Relaxed structures from a DFT study of these cases:
- H2 adsorbed on amorphous MoO3 with 4.1 OH per nm² (a model of molybdenum's native oxide), carrying the product of Ru(dmbd)(CO)3 → Ru(dmbd)(CO)2* + CO
- the reaction Ru(dmbd)(CO)2* + H2 → RuH(dmbd)(CO)2* + H* (with that H on an atom that held the fragment) on amorphous MoO3 with 4.1 OH per nm² (a model of molybdenum's native oxide), carrying the product of Ru(dmbd)(CO)3 → Ru(dmbd)(CO)2* + CO
- the reaction Ru(dmbd)(CO)2* + H2 → RuH(CO)2(dmbd·H)* on amorphous MoO3 with 4.1 OH per nm² (a model of molybdenum's native oxide), carrying the product of Ru(dmbd)(CO)3 → Ru(dmbd)(CO)2* + CO
- the reaction Ru(dmbd)(CO)2* + H2 → Ru(dmbd)(CO)(H2)* + CO on amorphous MoO3 with 4.1 OH per nm² (a model of molybdenum's native oxide), carrying the product of Ru(dmbd)(CO)3 → Ru(dmbd)(CO)2* + CO
- the reaction Ru(dmbd)(CO)2* + H2 → Ru(dmbd)(CO)2(H2) (which leaves the surface) on amorphous MoO3 with 4.1 OH per nm² (a model of molybdenum's native oxide), carrying the product of Ru(dmbd)(CO)3 → Ru(dmbd)(CO)2* + CO

They can include metastable forms and reference structures, such as a clean host or a free molecule. Learned potentials proposed many of the starting structures, and made any amorphous part.

A slab (C8H16Mo24O77Ru), relaxed in r2SCAN+rVV10 with the first 43 atoms held:
126
Lattice="13 0 0 -6.5 11.2583 0 0 0 30" pbc="T T F"
O -2.151 4.494 6
O -0.95 9.185 7.229
O 8.567 1.091 7.396
Mo -2.117 4.834 7.626
O -1.539 6.527 7.747
O 6.435 5.624 7.984
O 9.152 5.327 8.115
O -0.499 4.087 8.322
O 10.257 3.019 8.43
O 5.813 8.746 8.506
O 2.169 2.164 8.592
O 3.189 4.625 8.637
Mo -1.074 8.255 8.609
O 0.763 7.199 8.722
Mo 8.963 1.84 8.828
O 2.924 8.847 8.979
O 7.749 3.328 9.081
Mo 7.602 5.463 9.164
O -2.623 8.65 9.317
O 4.824 2.537 9.488
Mo 2.947 3.269 9.6
O 0.022 9.267 9.84
O 9.829 0.616 9.915
O -0.38 1.605 9.937
O 7.693 7.056 9.885
Mo 1.635 8.255 9.87
Mo -0.291 3.282 9.985
O -5.095 9.765 10.029
O 7.378 1.193 10.089
Mo 6.277 8.704 10.109
O -2.503 11.09 10.23
Mo 6.331 2.698 10.397
O 1.331 3.843 10.587
O 6.424 4.612 10.554
O -1.199 6.78 10.633
O 5.244 7.024 10.683
O 5.21 9.742 10.908
Mo -3.538 9.984 10.949
O 9.081 5.018 10.977
O -1.529 3.874 11.064
O 2.178 7.141 11.236
O 3.85 4.557 11.278
O 2.118 9.838 11.312
O 3.046 2.05 11.444
Mo 9.034 0.249 11.629
O 9.097 2.453 11.686
Mo 4.909 5.761 11.889
O -2.718 8.582 11.972
O 5.974 2.441 12.054
Mo 9.688 4.036 12.266
Mo -1.512 7.232 12.259
O 7.12 8.292 12.388
O -4.083 10.895 12.351
O 10.338 0.195 12.669
O 7.57 0.541 12.849
O 0.157 7.739 12.762
O -2.142 5.743 12.938
O 0.848 1.987 13.002
Mo 2.772 1.693 13.124
O 6.09 5.13 13.12
O 3.906 6.683 13.075
Mo 1.965 7.109 13.201
O 11.098 3.077 13.5
O 4.536 0.751 13.615
O 8.59 4.379 13.6
O 3.29 3.112 13.866
O 1.502 5.651 13.914
Mo 6.292 1.158 13.997
Mo 7.092 8.389 14.126
Mo -0.515 2.237 14.231
O -1.881 8.034 14.432
O 2.216 8.292 14.417
O 6.572 2.809 14.649
O 5.668 9.25 14.721
Mo 6.888 4.729 14.849
O -4.491 9.181 14.785
O 11.993 0.719 14.945
O 2.155 0.785 14.932
O 7.232 6.731 14.851
H -2.239 10.757 14.927
H 2.86 9.557 15.041
O 6.561 0.181 15.334
O 3.327 10.348 15.442
O 0.106 3.235 15.465
H -0.791 4.688 15.789
O -2.453 10.401 15.815
H 2.434 4.235 15.878
H 8.588 6.855 15.942
O 5.574 4.88 15.989
O -1.511 5.318 16.014
Mo -2.421 8.386 16.032
O 8.197 4.577 16.218
H 2.026 6.512 16.151
Mo 4.904 10.417 16.338
O -3.552 6.874 16.421
Mo -4.36 11.063 16.424
O 10.389 2.885 16.699
O -6.075 10.641 16.664
Mo 9.986 4.557 16.834
C 2.627 4.1 16.934
O -1.109 8.136 17.031
H 10.8 1.455 17.204
C 2.311 6.591 17.195
H 2.414 3.114 17.326
H 3.118 7.319 17.295
O 4.866 9.064 17.336
O -3.768 9.335 17.401
O 11.011 0.509 17.492
O 2.48 0.911 17.647
C 2.657 5.244 17.744
H 1.449 6.988 17.742
C 5.2 2.506 17.773
Ru 4.759 4.36 17.75
H -4.452 8.795 17.81
O 5.471 1.408 17.921
O 9.989 4.903 18.482
C 6.269 4.823 18.797
C 3.203 5.12 19.077
H 2.975 2.951 19.241
H 3.733 7.198 19.402
C 3.57 3.816 19.511
O 7.106 5.102 19.526
C 3.397 6.321 19.954
H 2.441 6.574 20.425
H 4.08 3.736 20.463
H 4.11 6.107 20.749

A slab (C8H18Mo24O77Ru), relaxed in r2SCAN+rVV10 with the first 43 atoms held:
128
Lattice="13 0 0 -6.5 11.2583 0 0 0 30" pbc="T T F"
O -2.151 4.494 6
O -0.95 9.185 7.229
O 8.567 1.091 7.396
Mo -2.117 4.834 7.626
O -1.539 6.527 7.747
O 6.435 5.624 7.984
O 9.152 5.327 8.115
O -0.499 4.087 8.322
O 10.257 3.019 8.43
O 5.813 8.746 8.506
O 2.169 2.164 8.592
O 3.189 4.625 8.637
Mo -1.074 8.255 8.609
O 0.763 7.199 8.722
Mo 8.963 1.84 8.828
O 2.924 8.847 8.979
O 7.749 3.328 9.081
Mo 7.602 5.463 9.164
O -2.623 8.65 9.317
O 4.824 2.537 9.488
Mo 2.947 3.269 9.6
O 0.022 9.267 9.84
O 9.829 0.616 9.915
O -0.38 1.605 9.937
O 7.693 7.056 9.885
Mo 1.635 8.255 9.87
Mo -0.291 3.282 9.985
O -5.095 9.765 10.029
O 7.378 1.193 10.089
Mo 6.277 8.704 10.109
O -2.503 11.09 10.23
Mo 6.331 2.698 10.397
O 1.331 3.843 10.587
O 6.424 4.612 10.554
O -1.199 6.78 10.633
O 5.244 7.024 10.683
O 5.21 9.742 10.908
Mo -3.538 9.984 10.949
O 9.081 5.018 10.977
O -1.529 3.874 11.064
O 2.178 7.141 11.236
O 3.85 4.557 11.278
O 2.118 9.838 11.312
O 3.051 2.051 11.451
Mo 9.048 0.254 11.639
O 9.123 2.445 11.709
Mo 4.905 5.764 11.89
O -2.703 8.597 11.986
O 5.974 2.431 12.053
Mo 9.697 4.049 12.269
Mo -1.506 7.234 12.258
O 7.174 8.296 12.382
O -4.092 10.901 12.35
O 10.354 0.18 12.676
O 0.16 7.755 12.762
O 7.598 0.561 12.874
O -2.139 5.745 12.939
O 0.857 1.948 13.039
Mo 2.794 1.664 13.12
O 6.124 5.163 13.066
O 3.884 6.666 13.096
Mo 1.948 7.047 13.185
O 11.143 3.087 13.544
O 4.522 0.735 13.607
O 8.587 4.375 13.621
O 1.442 5.536 13.738
O 3.27 3.098 13.899
Mo 6.29 1.14 14.007
Mo 7.139 8.382 14.119
Mo -0.492 2.222 14.268
O -1.866 7.964 14.462
O 2.175 8.108 14.532
O 6.523 2.783 14.671
O 5.713 9.268 14.699
Mo 6.889 4.716 14.812
O -4.447 9.173 14.801
O 2.206 0.751 14.945
O 7.257 6.742 14.862
H -2.173 10.652 14.947
O 11.98 0.704 14.966
H 2.867 9.4 15.067
O 6.545 0.154 15.35
O 0.167 3.192 15.525
O 3.335 10.194 15.473
H 3.574 3.379 15.82
H -0.872 4.585 15.84
O 5.423 5.006 15.807
O -2.401 10.315 15.836
H 2.399 6.31 15.856
H 8.572 6.805 15.93
O -1.574 5.225 16.085
Mo -2.414 8.297 16.06
O 8.143 4.489 16.259
H 1.824 4.614 16.266
Mo 4.936 10.354 16.311
O -3.58 6.814 16.437
Mo -4.308 11.003 16.413
H 3.484 2.892 16.455
C 2.315 5.524 16.591
O -6.03 10.657 16.676
O 10.345 2.81 16.79
Mo 9.899 4.479 16.896
O -1.111 8.033 17.075
H 10.769 1.38 17.21
Ru 4.243 4.323 17.342
O 5 9.009 17.324
H 2.629 7.947 17.403
O -3.766 9.264 17.413
O 11.004 0.429 17.475
O 2.635 0.83 17.634
C 5.416 2.925 17.848
H 1.842 3.204 17.755
H -4.483 8.716 17.751
C 2.499 5.877 17.911
O 6.091 2.079 18.19
C 2.609 7.317 18.289
C 5.29 5.504 18.379
O 9.857 4.847 18.545
C 2.506 3.499 18.559
C 2.655 4.833 18.928
H 1.706 7.569 18.855
H 3.469 7.558 18.911
O 5.983 6.193 18.958
H 2.712 2.723 19.283
C 2.965 5.195 20.347
H 3.629 6.051 20.449
H 2.023 5.46 20.837
H 3.387 4.345 20.881

A slab (C8H18Mo24O77Ru, net moment 2 μB), relaxed in r2SCAN+rVV10 with the first 43 atoms held:
128
Lattice="13 0 0 -6.5 11.2583 0 0 0 30" pbc="T T F"
O -2.151 4.494 6
O -0.95 9.185 7.229
O 8.567 1.091 7.396
Mo -2.117 4.834 7.626
O -1.539 6.527 7.747
O 6.435 5.624 7.984
O 9.152 5.327 8.115
O -0.499 4.087 8.322
O 10.257 3.019 8.43
O 5.813 8.746 8.506
O 2.169 2.164 8.592
O 3.189 4.625 8.637
Mo -1.074 8.255 8.609
O 0.763 7.199 8.722
Mo 8.963 1.84 8.828
O 2.924 8.847 8.979
O 7.749 3.328 9.081
Mo 7.602 5.463 9.164
O -2.623 8.65 9.317
O 4.824 2.537 9.488
Mo 2.947 3.269 9.6
O 0.022 9.267 9.84
O 9.829 0.616 9.915
O -0.38 1.605 9.937
O 7.693 7.056 9.885
Mo 1.635 8.255 9.87
Mo -0.291 3.282 9.985
O -5.095 9.765 10.029
O 7.378 1.193 10.089
Mo 6.277 8.704 10.109
O -2.503 11.09 10.23
Mo 6.331 2.698 10.397
O 1.331 3.843 10.587
O 6.424 4.612 10.554
O -1.199 6.78 10.633
O 5.244 7.024 10.683
O 5.21 9.742 10.908
Mo -3.538 9.984 10.949
O 9.081 5.018 10.977
O -1.529 3.874 11.064
O 2.178 7.141 11.236
O 3.85 4.557 11.278
O 2.118 9.838 11.312
O 3.049 2.047 11.447
Mo 9.047 0.251 11.637
O 9.131 2.448 11.697
Mo 4.902 5.766 11.893
O -2.703 8.596 11.985
O 5.978 2.435 12.054
Mo 9.693 4.047 12.27
Mo -1.507 7.233 12.258
O 7.171 8.299 12.383
O -4.091 10.9 12.35
O 10.354 0.179 12.673
O 0.159 7.754 12.76
O 7.605 0.574 12.869
O -2.137 5.741 12.937
O 0.859 1.953 13.038
Mo 2.793 1.666 13.117
O 6.115 5.159 13.06
O 3.883 6.674 13.097
Mo 1.949 7.051 13.188
O 11.142 3.088 13.542
O 4.526 0.737 13.6
O 8.586 4.366 13.612
O 1.445 5.543 13.752
O 3.275 3.102 13.885
Mo 6.289 1.146 14.006
Mo 7.137 8.391 14.12
Mo -0.491 2.228 14.268
O -1.87 7.961 14.46
O 2.17 8.12 14.528
O 6.488 2.773 14.699
O 5.711 9.28 14.697
Mo 6.872 4.727 14.832
O -4.447 9.182 14.796
O 2.211 0.758 14.943
O 7.252 6.758 14.871
H -2.168 10.647 14.943
O 11.982 0.711 14.967
H 2.864 9.413 15.073
O 6.553 0.133 15.327
O 0.167 3.201 15.523
O 3.333 10.204 15.479
H 3.555 3.41 15.802
H -0.88 4.592 15.834
O 5.382 5.061 15.799
O -2.398 10.314 15.834
H 2.37 6.359 15.896
H 8.565 6.814 15.937
O -1.584 5.229 16.076
Mo -2.414 8.296 16.06
O 8.138 4.492 16.268
H 1.801 4.657 16.287
Mo 4.939 10.358 16.311
H 3.436 2.928 16.436
O -3.584 6.82 16.44
Mo -4.303 11.006 16.41
C 2.295 5.562 16.62
O -6.025 10.663 16.673
O 10.343 2.812 16.791
Mo 9.895 4.479 16.897
O -1.11 8.03 17.072
H 10.775 1.384 17.213
Ru 4.229 4.334 17.329
O 5.004 9.013 17.325
O -3.763 9.268 17.411
O 11.013 0.434 17.477
H 2.643 7.968 17.471
O 2.64 0.831 17.632
C 5.393 2.921 17.804
H 1.814 3.227 17.751
H -4.48 8.721 17.75
C 2.502 5.889 17.942
O 6.064 2.064 18.129
C 2.629 7.322 18.345
C 5.301 5.493 18.365
O 9.861 4.851 18.546
C 2.49 3.5 18.552
C 2.664 4.825 18.939
O 6.009 6.171 18.939
H 1.738 7.572 18.93
H 3.501 7.543 18.958
H 2.697 2.71 19.26
C 2.999 5.16 20.36
H 3.677 6.004 20.466
H 3.415 4.296 20.874
H 2.067 5.431 20.866

A slab (C8H16Mo24O77Ru), relaxed in r2SCAN+rVV10 with the first 43 atoms held:
126
Lattice="13 0 0 -6.5 11.2583 0 0 0 30" pbc="T T F"
O -2.151 4.494 6
O -0.95 9.185 7.229
O 8.567 1.091 7.396
Mo -2.117 4.834 7.626
O -1.539 6.527 7.747
O 6.435 5.624 7.984
O 9.152 5.327 8.115
O -0.499 4.087 8.322
O 10.257 3.019 8.43
O 5.813 8.746 8.506
O 2.169 2.164 8.592
O 3.189 4.625 8.637
Mo -1.074 8.255 8.609
O 0.763 7.199 8.722
Mo 8.963 1.84 8.828
O 2.924 8.847 8.979
O 7.749 3.328 9.081
Mo 7.602 5.463 9.164
O -2.623 8.65 9.317
O 4.824 2.537 9.488
Mo 2.947 3.269 9.6
O 0.022 9.267 9.84
O 9.829 0.616 9.915
O -0.38 1.605 9.937
O 7.693 7.056 9.885
Mo 1.635 8.255 9.87
Mo -0.291 3.282 9.985
O -5.095 9.765 10.029
O 7.378 1.193 10.089
Mo 6.277 8.704 10.109
O -2.503 11.09 10.23
Mo 6.331 2.698 10.397
O 1.331 3.843 10.587
O 6.424 4.612 10.554
O -1.199 6.78 10.633
O 5.244 7.024 10.683
O 5.21 9.742 10.908
Mo -3.538 9.984 10.949
O 9.081 5.018 10.977
O -1.529 3.874 11.064
O 2.178 7.141 11.236
O 3.85 4.557 11.278
O 2.118 9.838 11.312
O 3.047 2.05 11.445
Mo 9.033 0.249 11.628
O 9.097 2.454 11.686
Mo 4.909 5.761 11.888
O -2.715 8.584 11.973
O 5.975 2.44 12.054
Mo 9.687 4.036 12.267
Mo -1.511 7.232 12.259
O 7.127 8.294 12.384
O -4.084 10.896 12.351
O 10.338 0.196 12.667
O 0.157 7.739 12.762
O 7.571 0.542 12.851
O -2.143 5.744 12.938
O 0.849 1.986 13.004
Mo 2.774 1.692 13.126
O 6.092 5.133 13.116
O 3.906 6.683 13.076
Mo 1.965 7.105 13.201
O 11.098 3.077 13.5
O 4.536 0.75 13.615
O 8.588 4.378 13.6
O 3.29 3.111 13.868
O 1.498 5.643 13.904
Mo 6.292 1.159 13.998
Mo 7.098 8.389 14.122
Mo -0.515 2.236 14.232
O -1.88 8.03 14.436
O 2.212 8.28 14.425
O 6.565 2.81 14.652
O 5.672 9.246 14.715
Mo 6.883 4.733 14.849
O 7.241 6.73 14.847
O -4.488 9.183 14.783
O 11.993 0.716 14.943
O 2.157 0.784 14.935
H -2.235 10.751 14.931
H 2.86 9.551 15.037
O 6.558 0.181 15.335
O 3.329 10.345 15.431
O 0.105 3.231 15.468
H -0.796 4.68 15.795
O -2.451 10.397 15.819
H 2.432 4.187 15.898
H 8.591 6.85 15.94
O 5.568 4.895 15.983
O -1.515 5.31 16.021
Mo -2.42 8.38 16.036
H 1.952 6.455 16.133
O 8.194 4.572 16.221
Mo 4.903 10.412 16.332
O -3.552 6.871 16.424
Mo -4.359 11.058 16.425
O 10.385 2.876 16.7
O -6.075 10.637 16.663
Mo 9.979 4.548 16.838
C 2.63 4.078 16.956
O -1.107 8.13 17.036
H 10.795 1.447 17.202
C 2.249 6.564 17.17
H 3.039 7.314 17.243
O 4.86 9.055 17.326
H 2.444 3.095 17.367
O -3.769 9.33 17.401
O 11.006 0.5 17.488
O 2.485 0.903 17.65
C 2.634 5.238 17.743
H 1.386 6.953 17.721
C 5.225 2.558 17.803
Ru 4.758 4.405 17.76
H -4.454 8.788 17.808
O 5.504 1.463 17.953
O 9.979 4.891 18.487
C 6.266 4.927 18.784
C 3.187 5.156 19.076
H 3.015 2.986 19.289
H 3.671 7.251 19.351
C 3.589 3.871 19.537
O 7.102 5.247 19.497
C 3.354 6.381 19.924
H 2.393 6.624 20.389
H 4.105 3.826 20.488
H 4.072 6.202 20.724

A slab (C8H18Mo24O77Ru), relaxed in r2SCAN+rVV10 with the first 43 atoms held:
128
Lattice="13 0 0 -6.5 11.2583 0 0 0 30" pbc="T T F"
O -2.151 4.494 6
O -0.95 9.185 7.229
O 8.567 1.091 7.396
Mo -2.117 4.834 7.626
O -1.539 6.527 7.747
O 6.435 5.624 7.984
O 9.152 5.327 8.115
O -0.499 4.087 8.322
O 10.257 3.019 8.43
O 5.813 8.746 8.506
O 2.169 2.164 8.592
O 3.189 4.625 8.637
Mo -1.074 8.255 8.609
O 0.763 7.199 8.722
Mo 8.963 1.84 8.828
O 2.924 8.847 8.979
O 7.749 3.328 9.081
Mo 7.602 5.463 9.164
O -2.623 8.65 9.317
O 4.824 2.537 9.488
Mo 2.947 3.269 9.6
O 0.022 9.267 9.84
O 9.829 0.616 9.915
O -0.38 1.605 9.937
O 7.693 7.056 9.885
Mo 1.635 8.255 9.87
Mo -0.291 3.282 9.985
O -5.095 9.765 10.029
O 7.378 1.193 10.089
Mo 6.277 8.704 10.109
O -2.503 11.09 10.23
Mo 6.331 2.698 10.397
O 1.331 3.843 10.587
O 6.424 4.612 10.554
O -1.199 6.78 10.633
O 5.244 7.024 10.683
O 5.21 9.742 10.908
Mo -3.538 9.984 10.949
O 9.081 5.018 10.977
O -1.529 3.874 11.064
O 2.178 7.141 11.236
O 3.85 4.557 11.278
O 2.118 9.838 11.312
O 3.053 2.054 11.459
Mo 9.032 0.247 11.624
O 9.085 2.451 11.69
Mo 4.902 5.767 11.894
O -2.732 8.574 11.965
O 5.968 2.439 12.052
Mo 9.691 4.033 12.262
Mo -1.513 7.233 12.258
O 7.034 8.289 12.415
O -4.077 10.899 12.353
O 10.328 0.193 12.673
O 7.546 0.513 12.836
O 0.153 7.747 12.751
O -2.133 5.74 12.939
O 0.864 2.013 12.997
Mo 2.768 1.689 13.138
O 6.083 5.137 13.132
O 3.911 6.696 13.074
Mo 1.97 7.158 13.216
O 11.098 3.081 13.476
O 4.562 0.727 13.612
O 8.611 4.388 13.601
O 3.324 3.09 13.888
Mo 6.295 1.155 13.985
O 1.521 5.747 14.02
Mo -0.508 2.263 14.22
Mo 7.028 8.382 14.153
O 2.235 8.42 14.333
O -1.873 8.035 14.412
O 6.607 2.831 14.601
O -4.552 9.205 14.748
O 5.607 9.209 14.791
O 12.009 0.742 14.923
O 2.176 0.788 14.945
Mo 6.895 4.718 14.86
O 7.236 6.713 14.865
H -2.234 10.731 14.908
H 2.84 9.645 15.074
O 6.596 0.221 15.344
O 0.095 3.267 15.453
O 3.312 10.432 15.473
H -0.714 4.725 15.84
O -2.445 10.372 15.795
O 5.577 4.935 15.943
H 8.591 6.846 15.935
Mo -2.394 8.369 16.023
O -1.43 5.363 16.066
O 8.163 4.609 16.194
H 4.377 2.538 16.425
H 2.618 3.595 16.418
O -3.518 6.814 16.353
Mo 4.882 10.501 16.382
Mo -4.373 11.006 16.41
O 10.354 2.96 16.542
O -6.1 10.634 16.641
Mo 10.016 4.628 16.792
O 2.51 7.393 17.035
O -1.075 8.126 17.006
H 10.807 1.562 17.136
H 6.03 2.531 17.084
C 3.457 6.768 17.185
C 4.972 2.478 17.336
H 1.558 4.657 17.335
O -3.785 9.255 17.333
C 2.241 3.809 17.418
O 11.034 0.65 17.486
O 4.794 9.234 17.466
O 2.481 0.772 17.686
H 4.791 1.499 17.786
H 1.647 2.955 17.75
Ru 4.889 5.648 17.757
H -4.465 8.709 17.759
C 6.328 6.84 17.997
O 7.161 7.574 18.316
C 4.61 3.523 18.353
C 3.316 4.126 18.423
O 10.019 4.858 18.456
H 6.662 3.648 18.969
C 5.671 4.055 19.129
H 4.517 6.32 19.14
H 2.089 5.418 19.649
C 2.726 4.539 19.755
H 2.091 3.718 20.107
H 5.504 4.474 20.111
H 3.471 4.742 20.52

A slab (C8H18Mo24O77Ru), relaxed in r2SCAN+rVV10 with the first 43 atoms held:
128
Lattice="13 0 0 -6.5 11.2583 0 0 0 30" pbc="T T F"
O -2.151 4.494 6
O -0.95 9.185 7.229
O 8.567 1.091 7.396
Mo -2.117 4.834 7.626
O -1.539 6.527 7.747
O 6.435 5.624 7.984
O 9.152 5.327 8.115
O -0.499 4.087 8.322
O 10.257 3.019 8.43
O 5.813 8.746 8.506
O 2.169 2.164 8.592
O 3.189 4.625 8.637
Mo -1.074 8.255 8.609
O 0.763 7.199 8.722
Mo 8.963 1.84 8.828
O 2.924 8.847 8.979
O 7.749 3.328 9.081
Mo 7.602 5.463 9.164
O -2.623 8.65 9.317
O 4.824 2.537 9.488
Mo 2.947 3.269 9.6
O 0.022 9.267 9.84
O 9.829 0.616 9.915
O -0.38 1.605 9.937
O 7.693 7.056 9.885
Mo 1.635 8.255 9.87
Mo -0.291 3.282 9.985
O -5.095 9.765 10.029
O 7.378 1.193 10.089
Mo 6.277 8.704 10.109
O -2.503 11.09 10.23
Mo 6.331 2.698 10.397
O 1.331 3.843 10.587
O 6.424 4.612 10.554
O -1.199 6.78 10.633
O 5.244 7.024 10.683
O 5.21 9.742 10.908
Mo -3.538 9.984 10.949
O 9.081 5.018 10.977
O -1.529 3.874 11.064
O 2.178 7.141 11.236
O 3.85 4.557 11.278
O 2.118 9.838 11.312
O 3.051 2.061 11.463
Mo 9.039 0.244 11.628
O 9.113 2.459 11.7
Mo 4.897 5.769 11.894
O -2.721 8.579 11.977
O 5.981 2.435 12.053
Mo 9.695 4.044 12.268
Mo -1.511 7.235 12.258
O -4.082 10.896 12.349
O 7.126 8.293 12.39
O 10.343 0.189 12.668
O 0.153 7.769 12.744
O 7.579 0.53 12.845
O -2.133 5.739 12.937
O 0.853 1.978 13.018
Mo 2.785 1.694 13.143
O 6.088 5.145 13.097
O 3.881 6.675 13.093
Mo 1.939 7.075 13.199
O 11.111 3.087 13.518
O 4.544 0.753 13.615
O 8.587 4.394 13.598
O 1.43 5.584 13.8
O 3.276 3.113 13.903
Mo 6.303 1.143 13.997
Mo 7.107 8.374 14.127
Mo -0.506 2.235 14.243
O -1.865 8.006 14.441
O 2.158 8.188 14.49
O 6.598 2.775 14.65
O 5.69 9.228 14.738
Mo 6.881 4.729 14.842
O -4.478 9.174 14.768
O 11.987 0.71 14.941
O 2.182 0.765 14.936
O 7.266 6.712 14.869
H -2.208 10.71 14.933
H 2.877 9.482 15.069
O 6.563 0.139 15.32
O 0.13 3.212 15.489
O 3.343 10.277 15.458
H 4.045 6.864 15.66
H -0.817 4.629 15.827
O -2.43 10.36 15.82
O 5.554 4.905 15.928
H 8.604 6.824 15.934
Mo -2.403 8.346 16.045
H 1.667 5.178 16.098
O -1.516 5.276 16.068
O 8.204 4.524 16.223
H 4.278 7.29 16.227
Mo 4.922 10.432 16.349
O -3.535 6.835 16.413
Mo -4.336 11.033 16.423
O -6.064 10.654 16.662
O 10.398 2.861 16.754
H 1.909 6.802 16.777
H 2.86 3.337 16.892
Mo 9.957 4.53 16.872
C 1.707 5.761 17.015
O -1.091 8.092 17.046
H 10.777 1.483 17.202
O 4.915 9.105 17.388
O -3.772 9.286 17.383
O 10.997 0.522 17.479
H 0.707 5.73 17.464
O 2.542 0.856 17.65
C 3.124 3.843 17.813
H -4.46 8.737 17.782
Ru 4.955 5.224 17.886
C 2.66 5.157 17.989
C 6.302 6.517 18.209
H 2.814 7.931 18.277
O 9.906 4.892 18.519
O 7.13 7.269 18.462
H 3.345 3.187 18.644
C 6.015 3.796 18.568
O 6.597 2.962 19.081
C 3.235 5.949 19.054
C 2.895 7.397 19.222
H 1.925 7.47 19.724
H 3.635 7.902 19.84
C 4.162 5.308 19.921
H 4.002 4.287 20.244
H 4.678 5.931 20.642

A slab (C8H18Mo24O77Ru), relaxed in r2SCAN+rVV10 with the first 43 atoms held:
128
Lattice="13 0 0 -6.5 11.2583 0 0 0 30" pbc="T T F"
O -2.151 4.494 6
O -0.95 9.185 7.229
O 8.567 1.091 7.396
Mo -2.117 4.834 7.626
O -1.539 6.527 7.747
O 6.435 5.624 7.984
O 9.152 5.327 8.115
O -0.499 4.087 8.322
O 10.257 3.019 8.43
O 5.813 8.746 8.506
O 2.169 2.164 8.592
O 3.189 4.625 8.637
Mo -1.074 8.255 8.609
O 0.763 7.199 8.722
Mo 8.963 1.84 8.828
O 2.924 8.847 8.979
O 7.749 3.328 9.081
Mo 7.602 5.463 9.164
O -2.623 8.65 9.317
O 4.824 2.537 9.488
Mo 2.947 3.269 9.6
O 0.022 9.267 9.84
O 9.829 0.616 9.915
O -0.38 1.605 9.937
O 7.693 7.056 9.885
Mo 1.635 8.255 9.87
Mo -0.291 3.282 9.985
O -5.095 9.765 10.029
O 7.378 1.193 10.089
Mo 6.277 8.704 10.109
O -2.503 11.09 10.23
Mo 6.331 2.698 10.397
O 1.331 3.843 10.587
O 6.424 4.612 10.554
O -1.199 6.78 10.633
O 5.244 7.024 10.683
O 5.21 9.742 10.908
Mo -3.538 9.984 10.949
O 9.081 5.018 10.977
O -1.529 3.874 11.064
O 2.178 7.141 11.236
O 3.85 4.557 11.278
O 2.118 9.838 11.312
O 3.06 2.075 11.475
Mo 9.041 0.256 11.634
O 9.098 2.446 11.703
Mo 4.904 5.765 11.886
O -2.703 8.598 11.984
O 5.97 2.422 12.05
Mo 9.709 4.042 12.256
Mo -1.503 7.236 12.259
O -4.09 10.904 12.349
O 7.165 8.307 12.386
O 10.349 0.191 12.669
O 0.161 7.743 12.769
O 7.58 0.529 12.87
O -2.136 5.75 12.944
O 0.851 1.971 13.016
Mo 2.783 1.665 13.136
O 6.124 5.157 13.058
O 3.892 6.673 13.099
Mo 1.965 7.066 13.2
O 11.12 3.07 13.519
O 4.516 0.724 13.631
O 8.611 4.382 13.628
O 1.462 5.573 13.81
Mo 6.292 1.121 14.01
O 3.273 3.054 13.974
Mo 7.117 8.382 14.123
Mo -0.508 2.215 14.243
O -1.882 8.007 14.467
O 2.177 8.177 14.5
O 6.583 2.764 14.648
O 5.678 9.243 14.702
Mo 6.946 4.706 14.768
O 7.259 6.734 14.846
O -4.477 9.175 14.823
O 2.118 0.72 14.921
O 11.978 0.694 14.946
H 2.82 9.477 15.02
H -2.228 10.719 14.957
O 6.542 0.15 15.365
O 3.294 10.286 15.39
O 0.11 3.199 15.5
H 2.245 5.018 15.737
H -0.871 4.611 15.848
O 5.5 4.931 15.807
O -2.454 10.372 15.846
H 8.575 6.828 15.93
O -1.562 5.258 16.11
Mo -2.439 8.353 16.059
H 4.197 2.947 16.237
O 8.171 4.513 16.262
Mo 4.867 10.376 16.286
O -3.585 6.857 16.448
Mo -4.383 11.018 16.415
C 2.414 4.585 16.716
H 2.314 7.174 16.663
O -6.092 10.626 16.688
O 10.357 2.846 16.84
H 2.179 3.532 16.804
H 4.236 2.511 16.9
Mo 9.913 4.515 16.922
O -1.138 8.103 17.08
H 10.752 1.413 17.215
O 4.842 9.02 17.285
O -3.794 9.314 17.435
O 10.96 0.447 17.457
Ru 4.67 4.26 17.535
O 2.517 0.908 17.602
C 2.401 6.873 17.706
C 2.603 5.395 17.816
H -4.5 8.758 17.78
C 6.168 3.292 18.169
H 1.451 7.12 18.191
H 3.183 7.467 18.175
C 5.488 5.778 18.277
H 2.79 2.684 18.551
O 7.009 2.675 18.619
O 9.843 4.905 18.567
O 6.078 6.662 18.678
C 3.331 3.42 19.134
C 3.051 4.79 19.079
H 3.772 3.038 20.047
H 3.634 6.644 20.061
C 3.25 5.651 20.286
H 2.269 5.789 20.753
H 3.898 5.165 21.014
